Simulation summary

Task: estimate the r2SCAN+rVV10 result for the V_S⁰ defect (next to 2 Ag and 3 Cr) in Ag2Cr3TaS8 (space group P2/m, No. 10) (28 atoms/cell) (remark: not the ground state).
Answer: net spin moment of the cell 18 μB and largest spin moment on one atom 2.902 μB

Task: estimate the vdW-DF-cx result for N substituting for O in CaOF (space group C2/m) (25% N).
Answer: net spin moment of the cell 1 μB and largest spin moment on one atom 0.638 μB

Task: estimate the r2SCAN+rVV10 result for the V_Hg⁰ defect (site 1 of 4) in Hg7STe6 (space group I-4m2, No. 119) (28 atoms/cell) (remark: doubtful: the moment doesn't fit the electron count, so bands are partly filled on this k-mesh).
Answer: net spin moment of the cell 0.502 μB and largest spin moment on one atom 0.069 μB

Q: What does PBEsol give for the Mo_As defect in CoAsO4 (space group Imma, No. 74) (sublattice concentration 1/4)?
A: The net spin moment of the cell is 1 μB and the largest spin moment on one atom is 0.512 μB.

Task: estimate the PBEsol result for the Gd_Ti defect in ramsdellite TiO2 (sublattice concentration 1/8).
Answer: net spin moment of the cell 6.022 μB and largest spin moment on one atom 6.608 μB

Task: estimate the r2SCAN result for a neutral In vacancy in InGa3N2As2 (space group P3m1) (32-atom cell) (remark: doubtful: the moment doesn't fit the electron count, so bands are partly filled on this k-mesh).
Answer: net spin moment of the cell 0.668 μB and largest spin moment on one atom 0.114 μB

Task: estimate the PBEsol result for the Ge_Fe defect in Cs4Fe2O5 (space group C2/c, No. 15) (sublattice concentration 1/8) (remark: not the ground state).
Answer: net spin moment of the cell 34 μB and largest spin moment on one atom 3.520 μB

Task: estimate the r2SCAN result for the Fe_Cr defect in CrAu6In (space group P4/mmm, No. 123) (sublattice concentration 1/4) (remark: not the ground state).
Answer: net spin moment of the cell 15.93 μB and largest spin moment on one atom 4.008 μB

Q: What does mBEEF give for the Cr_Al⁰ defect in Ti4CrAlN2 (space group P-6m2, No. 187) (32 atoms/cell) (remark: doubtful)?
A: The net spin moment of the cell is 13.42 μB.

Task: estimate the r2SCAN result for the B_Ge defect in stannite-type Cu2CoGeS4 (sublattice concentration 1/4) (remark: not the ground state; doubtful: the moment doesn't fit the electron count, so bands are partly filled on this k-mesh).
Answer: net spin moment of the cell 11.99 μB and largest spin moment on one atom 2.334 μB

Task: estimate the r2SCAN result for the P_Se defect (site 1 of 2) in Ba2SiSSe3 (space group P2_1/m, No. 11) (dopant: P, 8.33%).
Answer: net spin moment of the cell 1 μB and largest spin moment on one atom 0.402 μB

Q: What does PBEsol give for the Si_B defect in SrB2F8 (space group C2/m, No. 12) (sublattice concentration 1/8)?
A: The net spin moment of the cell is 1 μB and the largest spin moment on one atom is 0.153 μB.

Task: estimate the PBEsol+SOC result for the Pd_Cu defect in delafossite CuAlO2 (space group R-3m, No. 166) (sublattice concentration 1/16).
Answer: net spin moment of the cell 0.989 μB, largest spin moment on one atom 0.340 μB and largest orbital moment on one atom, in size 0.008 μB

Task: estimate the LDA result for the I_Te defect in NaGaTe2 (space group I-42d, No. 122) (sublattice concentration 1/16) (remark: doubtful: the moment doesn't fit the electron count, so bands are partly filled on this k-mesh).
Answer: net spin moment of the cell 0.750 μB and largest spin moment on one atom 0.134 μB

Q: What does r2SCAN give for the V_B⁰ defect in Ba2MgB2S6 (space group C2/m, No. 12) (33 atoms/cell)?
A: The net spin moment of the cell is 1 μB and the largest spin moment on one atom is 0.215 μB.

Task: estimate the SCAN+rVV10 result for the Sn_Ru defect in B20 RuGe (sublattice concentration 1/16).
Answer: net spin moment of the cell 2 μB and largest spin moment on one atom 0.335 μB

Q: What does PBEsol+SOC give for the V_Cd⁰ defect in hexagonal LiCdBO3 (36 atoms/cell) (remark: doubtful: the moment doesn't fit the electron count, so bands are partly filled on this k-mesh)?
A: The net spin moment of the cell is 1.751 μB, the largest spin moment on one atom is 0.394 μB and the largest orbital moment on one atom, in size is 0.003 μB.

Q: What does PBEsol give for the Cu_Zn defect in Sr3ZnPtO6 (space group R-3c, No. 167) (sublattice concentration 1/4)?
A: The net spin moment of the cell is 1 μB and the largest spin moment on one atom is 0.548 μB.

Q: What does r2SCAN give for the Cd_Na defect (site 2 of 2) in ordered Na0.75Li0.25I (space group Cmmm, No. 65) (sublattice concentration 1/12)?
A: The net spin moment of the cell is 1 μB and the largest spin moment on one atom is 0.496 μB.

Q: What does r2SCAN+D3(BJ)-ATM give for the Sn_As defect in BaPtAs2O8 (space group C2/m, No. 12) (sublattice concentration 1/6)?
A: The net spin moment of the cell is 1 μB and the largest spin moment on one atom is 0.338 μB.

Task: estimate the optB86b-vdW result for the Sc_W defect (5-fold site) in α-La2W2O9 (sublattice concentration 1/4).
Answer: net spin moment of the cell 3.001 μB and largest spin moment on one atom 0.579 μB

Task: estimate the LDA result for the Ge_S defect (site 4 of 5) in ZnS (space group Cm, No. 8) (sublattice concentration 1/20) (remark: doubtful).
Answer: net spin moment of the cell 0.100 μB and largest spin moment on one atom 0.013 μB

Q: What does r2SCAN give for the Ti_Ta defect in GdTaO4 (space group P2/c, No. 13) (dopant: Ti, 12.5%)?
A: The net spin moment of the cell is 55 μB and the largest spin moment on one atom is 6.746 μB.

Task: estimate the TM result for Rh substituting for Sn in pyrite-type SnO2 (space group Pa-3) (1 in 16).
Answer: net spin moment of the cell 0.995 μB and largest spin moment on one atom 0.548 μB

Q: What does r2SCAN give for Ti substituting for Mg in MgAl2O4 (space group Cmcm) (1 in 6)?
A: The net spin moment of the cell is 2 μB and the largest spin moment on one atom is 1.454 μB.

Task: estimate the HLE17 result for Na substituting for Mg in wurtzite MgTe (space group P63mc) (1 in 18).
Answer: net spin moment of the cell 1 μB and largest spin moment on one atom 0.129 μB

Q: What does MVS give for In substituting for Mg in LiNbO3-type MgTiO3 (space group R3c) (1 in 8)?
A: The net spin moment of the cell is 0.999 μB and the largest spin moment on one atom is 0.151 μB.

Task: estimate the LDA result for the Ir_Si defect (site 1 of 2) in keatite (SiO2) (space group P4_32_12, No. 96) (sublattice concentration 1/12) (remark: doubtful: the run may have ended in a false, metastable or unconverged electronic or spin state).
Answer: net spin moment of the cell 1 μB and largest spin moment on one atom 0.606 μB

Q: What does r2SCAN give for P substituting for S in CsAuS (space group Cmcm) (1 in 8)?
A: The net spin moment of the cell is 1 μB and the largest spin moment on one atom is 0.363 μB.

Q: What does r2SCAN give for the Cl_O defect (4-fold site) in Na2SiTeO6 (space group R3, No. 146) (sublattice concentration 1/24)?
A: The net spin moment of the cell is 1 μB and the largest spin moment on one atom is 0.155 μB.

Task: estimate the TASK result for the H_i⁰ defect in Ba2MgUO6 (space group Fm-3m, No. 225) (40 atoms/cell).
Answer: net spin moment of the cell 1 μB and largest spin moment on one atom 0.601 μB

Q: What does vdW-DF-cx give for a neutral Cl vacancy in Cs2MnCl6 (space group Fm-3m) (36-atom cell)?
A: The net spin moment of the cell is 13 μB and the largest spin moment on one atom is 3.569 μB.